{"compound": "Ru(acac)2 adsorbed on Ru/Si-terminated CsCl-type RuSi(110)", "system": "acac: acetylacetonate", "method": "rev-vdW-DF2", "remark": "this method missed its lab check", "E_f (vs. Ru(s), CH4(g), H2O(g), H2(g)) [eV]": 9.81}
{"compound": "interstitial N2 in amorphous InGaZnO_x (In:Ga:Zn = 2:3:1)", "system": "cavity-adjacent position occupied in the 0 charge state by molecular N2, both N atoms uncoordinated by metal, ε_F at the CBM, chemical potential taken from N2 gas", "method": "HISS", "remark": "a learned potential made the glass; not checked against measurements; without dispersion; one site in one model; includes a lasting rearrangement of the glass", "formation energy of the defect in the 0 charge state [eV]": 1.31}
{"compound": "Al(hfac)I adsorbed on Al-terminated θ-CuAl2(001)", "system": "hfac: hexafluoroacetylacetonate", "method": "r²SCAN+rVV10//rev-vdW-DF2", "remark": "the same calculation in rev-vdW-DF2 missed its lab check", "formation energy (against Al(s), HI(g), H2O(g), CH4(g), HF(g) and H2(g)) [eV]": 5.19}
{"compound": "CCHCCHCC adsorbate on Ru(10-15)", "method": "RPBE//rev-vdW-DF2", "remark": "the same calculation in rev-vdW-DF2 missed its lab check", "formation energy with CH4(g) and H2(g) as reference states [eV]": 8.26}
{"compound": "CH2C adsorbed on Si-terminated IrSi(011) (axes b < a < c)", "method": "rev-vdW-DF2", "remark": "this method missed its lab check", "formation energy with CH4(g) and H2(g) as reference states [eV]": 2.48}
{"compound": "COH adsorbed on Si-terminated NiSi2(111)", "method": "rev-vdW-DF2", "remark": "this method missed its lab check", "ΔE_f (vs. CH4(g), H2O(g), H2(g)) [eV]": 2.87}
{"compound": "CH3N(CH2)CCHN(CH2)CH2 adsorbed on Ni-terminated δ-Ni2Si(100) (axes b < a < c)", "method": "r²SCAN+rVV10//rev-vdW-DF2", "remark": "the same calculation in rev-vdW-DF2 missed its lab check", "ΔE_f (vs. CH4(g), NH3(g), H2(g)) [eV]": 7.73}
{"compound": "SiHBr adsorbed on Si-terminated TaSi2(10-12)", "method": "RPBE//rev-vdW-DF2", "remark": "the same calculation in rev-vdW-DF2 missed its lab check; the surface itself rearranges", "ΔE_f (vs. SiH4(g), HBr(g), H2(g)) [eV]": -1.10}